Calculated properties

According to r²SCAN, Al diffusion in fcc Cu along the Σ3 (112) symmetric tilt grain boundary with tilt axis [1-10] (remark: this method missed its lab check) has a migration barrier of the pair of substitutional Al and a vacancy on Cu sites (along [1-10]) of 0.48 eV, a migration barrier of the pair of substitutional Al and a vacancy on Cu sites (along [11-1]) of 0.73 eV, a migration barrier of the Al interstitial or interstitialcy (along [1-10]) of 0.60 eV and a migration barrier of the Al interstitial or interstitialcy (along [11-1]) of 0.63 eV.